DFT results

formula & system & theory & remark & E$_{ads}$ = E(surface + reactant) − E(surface) − E(reactant) [eV] & relative energy of the product (separated reactants = 0) [eV] \\
\hline
Si(110), with one H on each top Si atom & etch step (*Si)(*SiH)2SiH + HBr(g) → (*Si)(*SiH)SiHBr + *SiH2 (HBr breaking the Si-Si chain bond), 1.25 nm² cell & HSE06-D3(BJ)//r2SCAN+rVV10 with a CCSD(T) cluster correction & not checked against measurements & -0.15 & 0.06 \\